Simulation summary

r2SCAN+U run on Li6CuB4O10 [P1] finished: μ_Cu = 0.70 μB